First-principles data

[hybrid DFT (HSE06)] Co3PtNi2 in P3m1 (remark: doubtful: it includes the strain energy of another functional's geometry): enthalpy of formation = -0.1 eV/atom